Simulation summary

* dissociation of adsorbed H$_2$O into adsorbed OH and H on O-precovered Rh(211) (7.5 O atoms per nm²), supercell area of 1.07 nm²: harmonic transition-state theory on r2SCAN+rVV10//rev-vdW-DF2 (remark: the same calculation in rev-vdW-DF2 missed its lab check on clean surfaces' barriers; the slab's lower magnetic state isn't used) decadic logarithm of the forward rate coefficient in s⁻¹ at 200 °C 1.8, decadic logarithm of the forward rate coefficient in s⁻¹ at 300 °C 3.6, decadic logarithm of the forward rate coefficient in s⁻¹ at 400 °C 4.9, log10 of the reverse rate constant in s⁻¹ at 300 °C, per site at unit coverages 4.0, log10 γ (reaction probability per gas-phase collision with the surface, no blocking by the layer, 300 °C) -6.3
* reaction Al(CH3CH(CH2)CH3)(hfac)* → Al(hfac)* + CH3CH(CH2)CH3* on Al/Cu-terminated η2-CuAl(001) (axes b < c < a), hfac: hexafluoroacetylacetonate: harmonic transition-state theory on r2SCAN+rVV10//rev-vdW-DF2 (remark: the same calculation in rev-vdW-DF2 missed its lab check on barriers) decadic logarithm of the forward rate coefficient in s⁻¹ at 200 °C -7.2, decadic logarithm of the forward rate coefficient in s⁻¹ at 300 °C -3.6, decadic logarithm of the forward rate coefficient in s⁻¹ at 400 °C -1.2, log10 of the reverse rate constant in s⁻¹ at 300 °C, per site at unit coverages 2.8